Computed values

Crystal & Symmetry & Method & Excess of the least direct gap over the band gap in PBEsol-1/2 [eV] \\
\hline
Ga$_2$N$_4$Sr$_3$ & #52 & PBEsol-1/2 & 0.04 \\
α-aluminum(III) oxide & - & PBEsol-1/2 & 0.00 \\
Li2TiN2 & P-3m1 & PBEsol-1/2 & 0.58 \\
lanthanum magnesium titanate & #14 & PBEsol-1/2 & 0.01 \\